Simulation summary

1. epsilon1-Cu3Ge: r2SCAN, from the Fermi surface average unscreened plasma frequency 7.00 eV
2. monoclinic Nb4Sr2BaO8Te (P2_1/m, #11): r2SCAN meta-GGA magnetic moment per atom 0.00 μB/atom